First-principles data

Q: What does rSCAN give for K4AuCuAsP (Cm) (at 1 GPa)?
A: The calculated band gap is 1.26 eV.

Task: estimate the PBEsol result for In5Ga3As8 (Pmm2) (ordered, space group Pmm2, 38% unlike pairs).
Answer: energy of formation -0.22 eV per atom

Task: estimate the HSE06 result for SrTiH4 (R-3m) (8 GPa).
Answer: lowest optical phonon at the zone centre (negative if imaginary) 138.6 cm⁻¹

Task: estimate the r2SCAN+D3(BJ) result for CIN (Pmmn) (remark: doubtful: it relaxed to a cell whose proportions differ from the given one's by over 8%).
Answer: energy of formation 0.42 eV per atom
When CIN (R3m) is measured, the formation enthalpy is 166.2 kJ/mol (298 K).

Q: What does r2SCAN give for C13H11Br2N2Sb (Cm) ((001)-plane biaxial strain: -0.8%) (remark: doubtful)?
A: The hole mass (harmonic mean over directions) is 4.403 m_e.

Task: estimate the PBEsol result for Fe4PtPdNi2 (Cmmm) (at 10 GPa).
Answer: density of states within about 0.2 eV of the Fermi level 0.594 states/eV per atom, spin polarisation near the Fermi level -34.62 %, shear modulus (Hill average) 112.2 GPa, Young's modulus (Hill average) 294.4 GPa, largest spin moment on one atom 2.669 μB and Poisson's ratio (Hill average) 0.312

Q: What does HLE17 give for Cr3C2 (Cmcm) (ε_[010] = +2.4%, uniaxial)?
A: The density of states within about 0.2 eV of the Fermi level is 0.842 states/eV per atom.

Q: What does SG4 give for V6Ni3Pt (Amm2) (8 GPa)?
A: The calculated band gap is 0.00 eV.

Task: estimate the HSE06 result for PbBeZnSe3 (P3m1).
Answer: density 5.734 g/cm³, mean distance to the nearest neighbour 2.433 Å, lattice constant a 3.928 Å, lattice constant c 11.24 Å and mean distance from the Be site to its 4 nearest neighbours 2.328 Å

Task: estimate the MACE-MPA-0 (machine-learned potential) result for Co2AlGa2 (P-3m1) (lattice parameters set to Co2AlSi2 values).
Answer: elastic constant C44 54.54 GPa, Poisson's ratio (Hill average) 0.345, longitudinal speed of sound in a polycrystal 6.533 km/s, transverse speed of sound in a polycrystal 3.180 km/s and elastic Debye temperature 459.4 K

Task: estimate the LDA result for RuN3O3I (P63mc) (remark: doubtful: it includes the strain energy of another functional's geometry).
Answer: energy of formation -0.33 eV per atom

Q: What does PBEsol give for Li4FeP2 (Immm)?
A: The Poisson's ratio (Hill average) is 0.285, the longitudinal speed of sound in a polycrystal is 3.920 km/s, the transverse speed of sound in a polycrystal is 2.149 km/s and the elastic Debye temperature is 260.2 K.

Task: estimate the r2SCAN result for Y3C2 (R-3m).
Answer: volume 21.5 Å³ per atom

Q: What does HSE06 give for Nb2MoPt (P4/mmm) (remark: without LO-TO splitting)?
A: The top optical phonon is 251 cm⁻¹.

Q: What does r2SCAN-L give for WPtNi6 (P4/mmm)?
A: The density of states within about 0.2 eV of the Fermi level is 0.700 states/eV per atom.

Q: What does HSE06 give for Zr2MnZn (P4/mmm) (7.5 GPa)?
A: The density of states within about 0.2 eV of the Fermi level is 0.589 states/eV per atom and the mean Fermi velocity is 3.862 10⁵ m/s.

Task: estimate the rev-vdW-DF2 result for Ag2TeBr6 (R-3) (ordered, space group R-3, 33% unlike pairs).
Answer: volume 27.2 Å³ per atom

Q: What does MACE-MPA-0 (machine-learned potential) give for Ta3Si5C8 (P3m1)?
A: The shear modulus (Hill average) is 77.94 GPa, the Young's modulus (Hill average) is 204.3 GPa, the elastic constant C11 is 315.2 GPa, the elastic constant C12 is 115.7 GPa, the elastic constant C13 is 116.2 GPa and the elastic constant C33 is 291.0 GPa.

Task: estimate the PBEsol result for Ba2AuP (R3m).
Answer: bulk modulus 29 GPa

Q: What does PET-OMAD-S+D3(BJ) (machine-learned potential) give for LiCd2InSe4 (I-42m) (remark: without LO-TO splitting)?
A: The top optical phonon is 372 cm⁻¹.

Task: estimate the HSE06 result for Ru2RhNiAl4 (P4mm).
Answer: volume 12.8 Å³ per atom

Q: What does PBEsol give for Mg6SeS2Te3 (P31m) ((0001)-plane biaxial strain: +1%, cell clamped out of plane) (remark: doubtful)?
A: The hole mass (harmonic mean over directions) is 0.471 m_e.

Q: What does PBEsol give for PbSiGe2 (Amm2)?
A: The energy of formation is 0.21 eV per atom.

Q: What does r2SCAN give for Ca4Ir2RuPtN4 (Fmmm)?
A: The density of states within about 0.4 eV of the Fermi level is 0.287 states/eV per atom.